- wurtzite boron phosphide, biaxially strained by +1% in the (0001) plane: PBE out-of-plane strain ε⊥ for the (0001) orientation -0.097 %
- Zn2Sn3O8 (space group P63mc), -1% biaxial strain in the (0001) plane: PBEsol out-of-plane strain ε⊥ for the (0001) orientation 1.167 %
- hexagonal dichromium nitride, biaxially strained by +0.75% in the (0001) plane: PBEsol out-of-plane strain ε⊥ for the (0001) orientation -0.818 %
- InTe (space group P-6m2), -1.5% biaxial strain in the (0001) plane: PBE+D3(BJ) out-of-plane strain ε⊥ for the (0001) orientation 1.125 %
- Ga2PSb (space group R3m), -3% biaxial strain in the (0001) plane: r2SCAN out-of-plane strain ε⊥ for the (0001) orientation 1.359 %
- ordered InP₀.₂₅As₀.₂₅Sb₀.₅ (space group R3m), biaxially strained by -1.5% in the (0001) plane: PBE out-of-plane strain ε⊥ for the (0001) orientation 0.856 %
- ordered Ta₀.₅Nb₀.₅Co₃ (space group P6̄m2), biaxially strained by +1.2% in the (0001) plane: PBEsol out-of-plane strain ε⊥ for the (0001) orientation -0.716 %
- ordered Zn₀.₅Cd₀.₅Ga₀.₅Al₁.₅O₄ (space group R3m), biaxially strained by -0.75% in the (0001) plane: PBEsol out-of-plane strain ε⊥ for the (0001) orientation 0.522 %
- 2H-tungsten diselenide, biaxially strained by -2% in the (0001) plane: PBE+D3(BJ) out-of-plane strain ε⊥ for the (0001) orientation 0.790 %
- In3GaSe2S2 (space group R3m), +1.6% biaxial strain in the (0001) plane: r2SCAN+D3(BJ) out-of-plane strain ε⊥ for the (0001) orientation -1.095 %
- Ti₅Ga₄ (space group P6₃/mcm), biaxially strained by -1.6% in the (0001) plane: r2SCAN out-of-plane strain ε⊥ for the (0001) orientation 0.950 %
- ordered Sn₀.₅Ge₀.₅Se₀.₅Te₀.₅ (space group R3m), biaxially strained by +3% in the (0001) plane: PBEsol out-of-plane strain ε⊥ for the (0001) orientation -3.105 %
- wurtzite zinc telluride (space group P6₃mc), biaxially strained by +0.5% in the (0001) plane: PBE out-of-plane strain ε⊥ for the (0001) orientation -0.254 %
- Ca₃Mg₃Gd₂ (space group R3̄m), biaxially strained by -1.2% in the (0001) plane: PBEsol out-of-plane strain ε⊥ for the (0001) orientation 0.419 %
- YNi₅ (space group P6/mmm), biaxially strained by +3% in the (0001) plane: PBEsol out-of-plane strain ε⊥ for the (0001) orientation -2.049 %
- Zn₃InAlO₆ (space group R3m), biaxially strained by -1% in the (0001) plane: PBE out-of-plane strain ε⊥ for the (0001) orientation 0.824 %